First-principles data

- Th2Te3 in No. 62: r2SCAN+rVV10 computed band gap 0.00 eV
- Nd7Ru8O24 in No. 6: r2SCAN meta-GGA (remark: 4f levels left out) computed band gap 0.00 eV
- Ba10HgPtV6O24 in P-6: r2SCAN+U computed band gap 1.43 eV
- BeAlPTe in R3m: HSE06 hybrid DFT computed band gap 1.90 eV
- Nb2S3I4 in No. 5: HSE06 hybrid DFT computed band gap 1.49 eV
- LiVS2 in No. 164: r2SCANh computed band gap 1.12 eV
- Li3Au2Sn2 in No. 115: r2SCAN meta-GGA computed band gap 0.00 eV
- HfO2 in Pbcn: DD-r2SCANH with spin-orbit coupling computed band gap 7.37 eV; vs experimental value: HfO2 (amorphous): band gap 5.7 eV (electron energy loss spectroscopy)
- Nd2Co3Al9 in No. 63: r2SCAN meta-GGA (remark: 4f levels left out) computed band gap 0.00 eV
- Li3UF6 in Cmcm: HSE06 hybrid DFT computed band gap 3.26 eV
- Hf5AuBi2 in I4/mcm: r2SCAN+rVV10 computed band gap 0.00 eV
- TaIrSi in No. 62, spin-paired calculation: HSE06 hybrid DFT computed band gap 0.00 eV
- NaReN2 in No. 194: HSE06 hybrid DFT computed band gap 0.70 eV
- BaNiC2 in No. 76: HSE06 hybrid DFT computed band gap 1.61 eV
- Sc2W3O12 in No. 60: HSE06 hybrid DFT computed band gap 5.77 eV
- V2MoTc in Fm-3m: r2SCAN meta-GGA computed band gap 0.00 eV